compound  symmetry  method  remark  net magnetic moment [μB/atom]
rhombohedral ordered Ba0.5Ca0.5O  R-3m, No. 166  r²SCAN+rVV10  -  0.00
cristobalite-type boron arsenate  I-4, No. 82  r2SCAN  -  0.00
antifluorite magnesium germanide  Fm-3m, No. 225  r2SCAN  -  0.00
monoclinic Cd1 O9 Sr3 Zn5  Cc, No. 9  r2SCAN  -  0.00
Hg3ZrF6  R-3  rev-vdW-DF2  -  0.00
rhombohedral S2 Tl1 Zr1  R-3m, No. 166  PBEsol  -  0.00
orthorhombic Hg1 Li3 Te3 Tl1  Pmm2, No. 25  r²SCAN+rVV10  -  0.00
tetragonal Ho2 O8 P1 V1  I-4m2, No. 119  r2SCAN  4f moments left out  0.00
orthorhombic Hg1 Mg2 Te3  Imm2, No. 44  r²SCAN+rVV10  -  0.00
KLi(NO3)2  P-4  r2SCAN  -  0.00
monoclinic Cu1 P2 Sc1  P21/m, No. 11  r2SCAN  -  0.00
tetragonal Na1 Se1 Tl1  P4/nmm, No. 129  r2SCAN  -  0.00